Simulation summary

At the DFT-HSE06 level, MgLu3O (space group Pm-3m) (remark: doubtful) shows a density of states within about 0.2 eV of the Fermi level of 0.391 states/eV per atom. According to DFT-r2SCAN, W2CuGa (space group Pmmm) has a density of states within about 0.2 eV of the Fermi level of 0.460 states/eV per atom, a Drude plasma energy (mean over directions) of 6.127 eV and a resistivity times mean free path, ρλ (mean over directions) of 9.330 10⁻¹⁶ Ω m². At the TM level, AuSnAs (space group P3m1) shows a density of states within about 0.2 eV of the Fermi level of 0.447 states/eV per atom and a mean Fermi velocity of 9.531 10⁵ m/s. According to DFT-PBEsol, orthorhombic Cu3Ge has a density of states within about 0.2 eV of the Fermi level of 0.277 states/eV per atom. At the DFT-r2SCAN level, LaYAgAl (space group P4mm) shows a density of states within about 0.2 eV of the Fermi level of 0.672 states/eV per atom, a mean Fermi velocity of 3.453 10⁵ m/s, a Drude plasma energy (mean over directions) of 3.457 eV, a Drude plasma energy (in the basal plane) of 3.584 eV, a Drude plasma energy (along c) of 3.189 eV and a resistivity times mean free path, ρλ (mean over directions) of 18.12 10⁻¹⁶ Ω m². At the DFT-r2SCAN level, Y2ZnAl (space group Amm2) shows a density of states within about 0.2 eV of the Fermi level of 0.900 states/eV per atom, a mean Fermi velocity of 2.847 10⁵ m/s, a Drude plasma energy (mean over directions) of 3.097 eV and a resistivity times mean free path, ρλ (mean over directions) of 19.17 10⁻¹⁶ Ω m². According to HLE17, Y3PdAl3Ge2 (space group P-62m) has a density of states within about 0.2 eV of the Fermi level of 0.490 states/eV per atom. According to DFT-PBEsol, RhPtCuAl (space group Pmmm) has a density of states within about 0.2 eV of the Fermi level of 0.408 states/eV per atom, a mean Fermi velocity of 3.674 10⁵ m/s, a shear modulus (Hill average) of 76.72 GPa, a Young's modulus (Hill average) of 206.1 GPa, a Poisson's ratio (Hill average) of 0.343 and a longitudinal speed of sound in a polycrystal of 5.122 km/s. According to DFT-PBEsol, V2B3 (space group Cmcm) ([100] axis strained by +3%, remaining dimensions unchanged) has a density of states within about 0.2 eV of the Fermi level of 0.412 states/eV per atom, an energy relative to the unstrained cell of 11.27 meV/atom and a uniaxial stress, positive in tension of 14.25 GPa. According to SCAN, Ta4WRu3 (space group I4/mmm) has a density of states within about 0.2 eV of the Fermi level of 0.739 states/eV per atom. According to DFT-PBEsol, Heusler ZrPd2Al (space group Fm-3m) (+3% biaxial strain in the (001) plane, other dimensions held) has a density of states within about 0.2 eV of the Fermi level of 0.705 states/eV per atom, a mean Fermi velocity of 3.906 10⁵ m/s, an energy relative to the unstrained cell of 28.78 meV/atom and a mean in-plane stress, positive in tension of 8.843 GPa. According to DFT-r2SCAN, MoRhNi (space group P63/mmc) has a density of states within about 0.2 eV of the Fermi level of 0.965 states/eV per atom, a spin polarisation near the Fermi level of 56.25 % and a largest spin moment on one atom of 0.587 μB.